DFT results

Within MACE-MPA-0+D3(BJ) (machine-learned potential), C4H9NO4Se (Pc, no. 7) (external pressure of 4 GPa) is found to have an atomic volume of 8.8 A^3/atom.
Within DFT (r2SCAN), PtInSi (P4/nmm, no. 129) (under uniaxial strain of +0.75% in the [110] direction) is found to have an atomic volume of 18.7 A^3/atom.
ScV2 (P6/mmm, no. 191) was studied in DFT (r2SCAN), where its atomic volume equals 16.4 A^3/atom.
Ag4CuNiSn2 (Pm, no. 6) was studied in PET-OMat-S (machine-learned potential), where its atomic volume equals 17.6 A^3/atom.